Calculated properties

- Ge4S6TeSe, two-dimensional (2D) nanosheet: DFT-LDA (remark: doubtful) electron work function 5.60 eV
- TaNb2MoS8 (tantalum niobium molybdenum sulfide) (Pmm2), neutral S vacancy (site 1 of 4), pure-element reservoirs, 24-atom supercell: DFT-LDA (remark: doubtful: it includes the strain energy of another functional's geometry) defect formation energy 3.69 eV
- Ta-W-Co compound TaWCo4 (P63mc), (10-10) surface plane, film thickness 8.1 Å: r2SCAN meta-GGA avg. NN distance rNN 2.389 angstrom, distance between the top and bottom atomic planes of the slab 6.890 angstrom, minimum distance between any two atoms 2.195 angstrom
- CdHg5S2Se4 (P1): BLYP (remark: doubtful: it includes the strain energy of another functional's geometry) energy of mixing ΔE_mix (reference states: Cd3SSe2 and Hg3SSe2, both in space group Cc) 0.996 meV per atom
- PbCd2Te3 (lead cadmium telluride) (Pmn21), Sn substituting for Pb, 1-in-4 replacement: HSE06 hybrid DFT calculated widest band gap in the vicinity of the Fermi level 1.762 eV, calculated HOMO-LUMO gap 1.762 eV
- orthorhombic MgSiO3 perovskite, Pt substituting for Mg, 1-in-8 replacement: mBEEF total spin magnetic moment of the cell 1.999 μ_B, maximum atom-resolved spin moment 1.356 μ_B
- Rb2AgBr3Cl (Amm2), neutral Rb vacancy, 28-atom cell: MS-PBEl mean density of states in a window of roughly ±0.4 eV centred on EF 0.359 states/eV per atom
- Zr2Ni7 (C2/m), (001) surface, 11.9 Å film: DFT (PBEsol) electron work function 4.96 eV
- Ir7Rh3 (C2/m), (010) surface, 7.6 Å film: HSE06 hybrid DFT mean density of states in a window of roughly ±0.2 eV centred on EF 1.277 states/eV per atom
- Nb-W-Mo compound NbW2Mo (Fm-3m), (1 1 0) surface plane, film thickness 11.2 Å: HSE06 hybrid DFT (remark: doubtful: it includes the strain energy of another functional's geometry) surface energy γ 3.37 J/m2
- Cd4HgS4Te (Imm2): DFT (PBEsol) B0 56 GPa
- HfW3Mo4N8 (hafnium tungsten molybdenum nitride) (Pm): r2SCAN meta-GGA lattice constant a 5.033 angstrom, lattice constant b 2.874 angstrom, cell length c 11.39 angstrom, β (conventional cell) 90.07 degrees